Calculated properties

Bi3InO6 (space group Cmc21) | DFT-HSE06 | volume: 16.1 Å³/atom